According to r²SCAN, S→Ru substitution (S in place of Ru) at the Σ3 (111)[1$\bar{1}$0] symmetric tilt GB in CsCl-structure RuAl (most stable site, one solute atom per 0.62 nm²) has a nearest Ru neighbour distance from the S solute of 2.27 Å, a nearest Al neighbour distance from the S solute of 2.52 Å, a Q$_{Bader}$(S solute) of -1.22 e and a V$_{Vor}$(S solute) of 13.8 Å^3.

At the r²SCAN level, S solute at the (11$\bar{2}$1)[1$\bar{1}$00] symmetrical tilt grain boundary in hcp Ru (most stable site, one solute atom per 0.84 nm²) shows a nearest Ru neighbour distance from the S solute of 2.37 Å, a Q$_{Bader}$(S solute) of -0.58 e and a V$_{Vor}$(S solute) of 13.2 Å^3.